Sc-Ti-Ru compound ScTi2Ru3 (P4/mmm, no. 123), (101) slab, film thickness 11.7 Å
functional: HSE
calculated bandgap energy: 0.00 eV

As3TeY4 (P6_3/mmc, no. 194), Se(Te), site fraction 1/6
functional: DFT-LDA
remark: doubtful: it includes the strain energy of another functional's geometry
substitutional energy: -0.60 eV

TiAuAl (F-43m), Hg substituting for Al, 1 in 8
functional: r²SCAN
substitutional energy: 1.69 eV

BaPt2Zn2 (I4/mmm)
functional: HSE03
N(E) within ~0.4 eV of EF: 0.299 states/eV per atom

GdFeO3-type lanthanum titanium trioxide, H(O) (4-fold site), site fraction 1/24
functional: r²SCAN
unit-cell parameter a: 5.613 Å
length of lattice vector b: 7.840 Å
lattice parameter c: 5.573 Å
⟨dNN⟩ (dopant site, 2-fold coordination): 1.945 Å
ΔV_atom/V_atom: -0.194 %

Cd2Li4S5SeSi2Te2 (P1, no. 1)
functional: EV93
hole effective mass mh* harmonically averaged over directions: 1.081 m₀

Ti-Nb-Mo compound Ti5Nb5Mo2 (C2/m, no. 12)
functional: MACE-MPA-0 (machine-learned potential)
arithmetic mean of the Voigt and Reuss shear moduli: 26.11 GPa
VRH Young's modulus: 73.83 GPa
ν_VRH: 0.414

calcium silver gallium nitride Ca2AgGaN (P2_1/m, no. 11), (001) slab, film thickness 14.7 Å
functional: N12
work function φ: 2.33 eV

Ba2Mg4AgAuSi2 (Amm2)
functional: PET-MAD-S 1.6 (machine-learned potential)
arithmetic mean of the Voigt and Reuss shear moduli: 26.98 GPa
VRH Young's modulus: 67.34 GPa
maximum phonon frequency at Γ (simulation cell): 291.6 cm-1
mixing enthalpy with respect to I4mm BaMg2AuSi and I4mm BaMg2AgSi: 0.947 meV/atom
ν_VRH: 0.248
aggregate compressional wave velocity VP: 4.050 km/s

Au2BaS3SeSi (P1, no. 1)
functional: PET-MAD-S 1.6 (machine-learned potential)
heat of formation: -0.99 eV/atom

SbTeTi (Immm, no. 71), (100) slab, film thickness 11.1 Å
functional: GGA-PBEsol
N(E) within ~0.2 eV of EF: 0.537 states/eV per atom

Ti3CoZn2 (P4/mmm), (101) surface, 11.5 Å film
functional: GGA-PBEsol
N(E) within ~0.2 eV of EF: 0.961 states/eV per atom
spin polarization near EF: 2.74 %

SrZrO3 (Pnma), Ag substituting for Zr, 1 in 8
functional: r2SCAN+rVV10
calculated highest occupied to lowest unoccupied eigenvalue gap: 0.000 eV

Ni3Si4 (C2/m)
functional: r²SCAN
minimum distance between any two atoms: 2.278 Å

Nb3Ir (Pm-3n), Li substituting for Nb, 1 in 24
functional: GGA-PBEsol
remark: doubtful
substitutional energy: 1.44 eV

Cd2HgS5TeZn3 (P1, no. 1)
functional: GGA-PBEsol
CBM effective mass: 0.11 m₀